DFT results

crystal	space group	theory	result
Au2Ta3	I4/mmm	r2SCAN	mean atoms-in-molecules (AIM) basin volume for Ta 16.2 Å^3; mean atoms-in-molecules (AIM) basin volume for Au 19.5 Å^3
Al8CoZn3O16	P-4m2	HSE06	largest sphere-integrated Co moment magnitude 2.51 μ_B